Computed values

Within DD-PBE0 on HSE06 geometries, substitutional Ta on the Hf site neighboring a H interstitial defect in ferroelectric orthorhombic HfO2 (charge -3, spin 1/2, about C1 symmetry, nucleus: H with 1 Ta at 1.79 Å and 2 Hf at 2.04 to 2.22 Å, part of the defect, 1.79 Å from the atom with the most spin) (remark: the electron may be partly the host's own) is found to have an isotropic ¹H hyperfine coupling a of -26.8 MHz, an axial ¹H hyperfine coupling b (A∥ = a + 2b) of -7.17 MHz and a net spin on the atom (in its Voronoi cell) of 0.066 electrons.

Within RPBE ΔSCF on r²SCAN+rVV10 geometries, a surface N atom (bonded to H and 3 Ti, and to Al of the adsorbate; 0.2 Å above the adsorbate-free surface's top heavy atom) beside the adsorbed product of the step N-H* + AlCl3 → N-AlCl2* + HCl on TiN(111) with a full NH adlayer extending the nitrogen sublattice (coverage 1.08 per nm²) (remark: its lab check passed, but had no case like this; an idealized termination; the product may have lower forms) is found to have a core-level N 1s binding energy (from the Fermi level, calibrated to one measured line) of 397.20 eV and a core-level N 1s binding-energy shift (relative to the substrate's own line) of -0.02 eV.

Substitutional Si on the Zr site neighboring the O vacancy in monoclinic ZrO2 (No. 14) (charge -1, spin 1/2, on the O site with 3 Zr at a mean 2.09 Å, about C1 symmetry, nucleus: Zr with 6 O at 2.03 to 2.20 Å, 3.45 Å from the atom with the most spin) was studied in r²SCAN on HSE06 geometries (remark: the isotropic part lacks core polarization; in a test radical the isotropic part was over 25% off the all-electron value), where its axial ⁹¹Zr hyperfine coupling b (A∥ = a + 2b) equals -1.85 MHz.

A substitutional Sn atom neighboring a substitutional Zn atom in diamond cubic Si (No. 227) (net spin 1 μB at charge -1 and 0 μB at charge -2) was studied in r²SCAN (remark: such values missed their lab check), where its relaxation energy (charge -1, from the geometry of charge -2) equals 0.11 eV, its Huang Rhys factor (charge -1, from the geometry of charge -2) equals 4.9, its effective phonon energy (charge -1, along the -1/-2 configuration coordinate) equals 22 meV, its relaxation energy (charge -2, from the geometry of charge -1) equals 0.12 eV, its Huang Rhys factor (charge -2, from the geometry of charge -1) equals 4.8 and its effective phonon energy (charge -2, along the -1/-2 configuration coordinate) equals 24 meV.

C2H4 adsorbed on Al/Ru-terminated RuAl(110) was studied in detailed balance with unit sticking on r²SCAN+rVV10//rev-vdW-DF2 (remark: the same calculation in rev-vdW-DF2 missed its lab check on binding energies; the slab's lower magnetic state isn't used), where its log10 of the desorption rate constant in s⁻¹ (200 °C) equals 0.3, its log10 of the desorption rate constant in s⁻¹ (300 °C) equals 3.1 and its log10 of the desorption rate constant in s⁻¹ (400 °C) equals 5.1.

a bilayer of α-In2Se3-type Ga2Te3 (fourfold side down) on α-In2Se3-type Ga2Te3 (fourfold side up) in AcBbA BaAcB stacking (sites lettered from the bottom, anions in capitals) was studied in r²SCAN+rVV10 (remark: not checked against measurements; a layer's own planes slip at some shifts, so it may keep its form only by symmetry), where its interlayer spacing between the facing atomic planes equals 3.558 Å, its interlayer shear mode of rigid layers equals 10.2 cm-1 and its interlayer breathing mode of rigid layers equals 18.8 cm-1.

Within r²SCAN-D4//ωB97X-D3(BJ), the gas-phase dissociative ionization e⁻ + TeCl(NEt2) → TeCl⁺ + NEt2 + 2 e⁻ (remark: not checked against measurements) is found to have a thermochemical threshold energy at 0 K of 10.56 eV.

Within PBEsol on HSE06 geometries, substitutional Zr on the Si site neighboring the O self-interstitial in alpha-quartz SiO2 (No. 154) (charge -1, spin 1/2, about C1 symmetry) is found to have a net spin on all the O atoms of 1.02 electrons, a net spin on all the Si atoms of -0.01 electrons and a net spin on all the Zr atoms of -0.01 electrons.

Within ωB97X-D3(BJ), an intermediate in the gas-phase ligand metathesis BBr3 + Al(CH3)2Cl → BBr2Cl + Al(CH3)2Br (singlet, with both the old and the new bonds) is found to have an entropy at 298 K and 1 bar relative to the separated reactants of -171.5 J/(mol K) and a total Hirshfeld charge on the first reactant's atoms of -0.13 e.

Ti on In's site next to a vacancy of O in bixbyite In2O3 (Ia-3) (on the In site with 6 O neighbours at a mean 2.19 Å, net spin 1 μB at charge +2 and 0 μB at charge +1, in a metastable form at charge +1) was studied in HISS (remark: a lower state was found; one charge is never the lowest (negative U); the pair isn't bound at some charges), where its mass-weighted displacement ΔQ between the charge states (+2/+1) equals 3.64 amu^½ Å and its largest displacement of an atom between the charge states (+2/+1) equals 0.22 Å.

Within r²SCAN, substitutional Be on the Ga site neighboring a Be interstitial defect in wurtzite GaN (charge +1, Cs symmetry) is found to have a bond length Be-N (the shortest at the defect) of 1.587 Å, a bond length Be-N (the 2nd shortest at the defect) of 1.675 Å and a net spin moment of 0 μB.

Within GGA-PBEsol, the band of the rock of NH2 bonded to Hf and Si (mixed with the Si-N stretch of NH2 bonded to Hf and Si; one mode per cell) at the reacting site before the step N-HfCl(NH2)2* + NH3 → N-Hf(NH2)3* + HCl (earlier: HfCl4 binds at N-H and loses Cl as HCl, then NH3 replaces the grafted group's Cl with NH2, releasing HCl (twice)) on β-Si3N4(0001) with 6.0 NH2 and 6.0 NH per nm² (1.5 nm² cell) (remark: not checked against measurements; less sure, as it couples to atoms that were held; rough, from few k-points) is found to have an infrared intensity (per cell, summed over both in-plane directions) of 39 km/mol.

Within r²SCAN on r²SCAN+rVV10 geometries, the reaction Mg-O + NH3 → Mg-NH2 + H-O of one molecule with one Mg-O bond in amorphous CaMgSi2O6 (at one 2.19 Å bond picked as typical, with the attacked Mg bonded to 6 O, and the leaving O to 1 Si, 2 Mg and 1 Ca at angles of 93°, 113° and 138° to the bond) (remark: barely checked against measurements; a learned potential made the glass; other bonds change too; probably about 0.2 eV too low, to judge by coupled cluster on molecules; the search is unsure in glasses with a metal) is found to have a transition-state energy (relative to the free gas and the empty glass) of 1.87 eV.

Within HSE, a substitutional C atom neighboring a substitutional S atom in diamond-cubic Ge (No. 227) (at the measured lattice, charge 0, C3v symmetry, local vibrational mode: the highest of 2, 2-fold degenerate) is found to have a harmonic wavenumber (64-site cell, one k-point) of 718 cm-1.

the Si-terminated fluorite CoSi2(111) / 3 atomic planes of Ta-terminated rock-salt TaN(111) / Si-terminated fluorite CoSi2(111) junction (listed from the bottom up, matched at 9:13:9 surface cells, strained by up to 0.4%, each crystal's close-packed rows turned from the last one's by 14° then 14°, the two leads aligned) was studied in GGA-PBEsol (remark: the same calculation in r2SCAN missed its lab check; an idealized interface), where its work of adhesion (between the lower CoSi2 and the TaN) equals 4.10 J/m².

Within r²SCAN, a Si-on-C antisite defect neighboring an O interstitial defect in 4H-SiC (on the quasi-cubic site of C, net spin 1 μB at charge +3 and 0 μB at charge +2) (remark: one charge is never the lowest (negative U); one charge would lose its carrier to a band; such barriers missed their lab check, and real ones can be far lower) is found to have a classical capture barrier from the configuration-coordinate curves (hole capture at charge +2) of 0.21 eV and a Marcus capture barrier (hole capture at charge +2) of 0.20 eV.

Within GGA-PBEsol, Hf at the coincidence boundary between Mo (110) and Ru (0001) (one solute atom per 1.05 nm², matched at 15:16 surface cells, rotated by 24.7°, Ru strained by 3% and 0.9%) (remark: the same calculation in r2SCAN missed its lab check; an idealized interface, with no sites tried inside the Ru) is found to have a Rice-Wang change in the work of separation per solute atom (negative if embrittling) (solute on the Ru fracture surface) of 0.05 eV.

An O atom (neighbours Ga at 1.84 Å (which has 4 O), Ga at 2.08 Å (5 O), Ga at 2.18 Å (5 O), In at 2.23 Å (6 O)) in amorphous In-Ga oxide (In:Ga = 1:1) (defect-free, quenched sample 8) was studied in r²SCAN ΔSCF (remark: not checked against measurements; a learned potential made the glass), where its core-level O 1s binding-energy shift (relative to its element's mean in the defect-free film) equals -0.20 eV.

A Re interstitial defect in Ti2N (No. 136) was studied in optB86b-vdW on r²SCAN geometries (remark: not checked against measurements; a lower, disordered structure isn't counted), where its solution energy (against bulk Re) equals 5.77 eV.

A Cu interstitial defect in Al8SbAs7 (No. 216) (an ordered alloy, in the growth that favours it most, with chemical potentials relative to the elements of -0.09 eV for Cu) was studied in r²SCAN with HSE06 band edges (remark: a lower state may be missing; not checked against measurements), where its formation energy with Fermi level at valence band top (charge +1) equals 0.50 eV, its formation energy with Fermi level at valence band top (charge -1) equals 3.91 eV and its formation energy with Fermi level in mid gap equals 1.33 eV.

Al(CH3)2 adsorbed on Al-terminated θ-CuAl2(001) precovered with 2.2 Me-amd per nm² (1.83 nm² cell, Me-amd: N,N'-dimethylacetamidinate) was studied in optB88-vdW//rev-vdW-DF2 (remark: the same calculation in rev-vdW-DF2 missed its lab check on clean surfaces; the layer has a lower arrangement that the search missed), where its formation energy (against Al(s), CH4(g) and H2(g)) equals 0.20 eV.

An O atom (neighbours Ga at 1.81 Å (which has 4 O), Zn at 1.98 Å (4 O), Zn at 2.01 Å (4 O); 3.98 Å from the defect) at interstitial H (charge -1; as H on metal; nearest metals Zn at 1.6 Å, Zn at 2.0 Å, Zn at 3.2 Å, Ga at 3.2 Å and Zn at 3.5 Å) in amorphous Ga-Zn-O with Ga:Zn = 1:1 was studied in r²SCAN (remark: not checked against measurements; a learned potential made the glass; usually not the lowest form at this charge; without the cell's charged background, about 0.2 eV higher per unit of positive charge; with the core hole its sign may differ), where its initial-state O 1s binding-energy shift (relative to its element's mean in the defect-free film) equals -0.47 eV and its initial-state O 1s binding-energy shift (relative to the same atom without the defect) equals -0.37 eV.

the P21/c monoclinic phase of Hf0.5Zr0.5O2 with Ga dopants on 3.12% of cation sites and P co-dopants on 3.12% (stress-free, one quasi-random Hf15Zr15GaPO64 cell) was studied in r²SCAN+rVV10, where its mean static permittivity (at fixed strain) equals 18.5, its lowest principal static permittivity (at fixed strain) equals 15.5, its middle principal static permittivity (at fixed strain) equals 18.9 and its highest principal static permittivity (at fixed strain) equals 20.9.

The recoil ejection of H from the surface of hydroxylated α-Al2O3(0001), with 15.3 bridging OH per nm² (kick along the outward normal to the H atom, which has 1 H-O bond to the surface and is outermost, 1.37 nm² cell at 0 K) was studied in r²SCAN+rVV10 on r²SCAN geometries (remark: not checked against measurements), where its frozen-atom removal energy (to take neutral H far away with every atom frozen) equals 5.04 eV.

Within ωB97M-V//PBE0-D3(BJ), the gas-phase reaction IrCp(CO)(NCMe) → IrCp(CO) + MeCN (NCMe: acetonitrile) (remark: not checked against measurements; a ground state's spin is unsure) is found to have a Gibbs energy of reaction at 700 K and 1 bar of 31 kJ/mol.

Within HSE, a Pd interstitial defect in Al7GaN8 (No. 8) (an ordered alloy) (remark: a lower state may be missing; less sure for a partly filled d or f shell; a charge may not be stable; the host's gap may be too narrow; this method missed its lab check) is found to have a transition level above valence band (+3/+2) of 0.26 eV, a transition level below conduction band (+3/+2) of 4.97 eV, a transition level above valence band (-1/-2) of 4.81 eV and a transition level below conduction band (-1/-2) of 0.42 eV.

An O atom (bonded to 2 In and 2 Zn at 2.08 to 2.20 Å) in amorphous In-Zn oxide (In:Zn = 1:2) (defect-free, quenched sample 6) was studied in r²SCAN (remark: such values missed their lab check; a learned potential made the glass), where its quadrupole coupling C_Q of ¹⁷O equals -2.76 MHz and its field-gradient asymmetry η equals 0.29.

Within harmonic transition-state theory on RPBE//rev-vdW-DF2, the reaction Al(CH3CH(CH2)CH3)2* → Al(CH3CH(CH2)CH3)* + CH3CH(CH2)CH3* on Al-terminated D023-ZrAl3(110) (remark: no saddle, as the path falls straight to the products) is found to have a log10 of the backward rate constant in s⁻¹ (300 °C, per site at unit coverages) of 9.4.

Within LAK + Landauer transport, Al-site Ti in the Σ5 (210)/[001] symmetric tilt GB of NiAl with the CsCl structure (2.73 solute atoms per nm²) (remark: the same calculation in r2SCAN missed its lab check on pure metals' clean boundaries; may not be converged) is found to have a specific resistance added to the clean boundary's of 0.183 fΩ m², a specific resistance of 1.03 fΩ m², a mean electron reflection probability of 51.2 % and a Landauer conductance per area of 0.4950 ×10¹⁵ S/m².

Within HSE06 on r²SCAN geometries, a Zn atom (bonded to 4 O; 2.61 Å from the defect) at interstitial H (charge -1; as H on metal; nearest metals Zn at 1.6 Å, Zn at 1.6 Å, Zn at 2.6 Å, Zn at 2.7 Å and Zn at 2.9 Å) in amorphous In-Zn-O with In:Zn = 1:5 (remark: such values missed their lab check; a learned potential made the glass; the structure isn't a minimum in HSE06; usually not the lowest form at this charge; includes a lasting rearrangement of the glass) is found to have a quadrupole coupling C_Q of ⁶⁷Zn of 19.7 MHz.

A Pd interstitial defect in 1T-HfS2 was studied in r²SCAN+rVV10 (remark: the spin is unsure; a lower state may be missing), where its unpaired electrons (charge +1) equals 1, its unpaired electrons (charge 0) equals 0.0 and its local moment on the Pd atom (charge +1, in its PAW sphere) equals 0.52 μB.

A Ga atom (bonded to 2 O at 1.84 to 1.97 Å and 2 N at 1.94 to 1.95 Å; 2.1 Å from the defect's centre; 0.3 Å into the GaN from the interface at the Ga face (0001) of GaN) at interstitial H (charge +1; 1.3 Å into the GaN from the interface at the Ga face (0001) of GaN) in a stack of Al2O3 on GaN(0001) was studied in r²SCAN ΔSCF on HSE06 geometries (remark: atoms' shifts narrowly missed their lab check; one small model of the interface; the glass has partly ordered), where its core-level Ga 2p binding-energy shift (relative to the mean line inside the GaN without the defect) equals 1.20 eV.